DFT results

crystal	case	functional	remark	trap energy E_T − E_V for the +1/0 transition, with E_V of 4H-SiC [eV]
an O vacancy near the interface of SiO2 on the polar faces of 4H-SiC (model 3)	5.3 Å into the amorphous SiO2 from interface 1, the Si face, (0001), of 4H-SiC against SiO2, at a site bonded to 2 Si	r²SCAN	one site in one model; one charge is only metastable; the same calculation in HSE06 missed its lab check	-0.47